DFT results

Y2Sc4Ni3C3 (C2/c, no. 15) by r²SCAN => ΔEf -0.44 eV/atom
Mg4In4Sn5 (I4/m, no. 87) by r²SCAN => ΔEf 0.00 eV/atom